First-principles data

* AlB$_3$N$_2$P$_2$ (space group #156), pressurized to 0.5 GPa: DFT-LDA density of electronic states g(E) within roughly 0.2 eV on either side of the Fermi level 0.157 states/eV per atom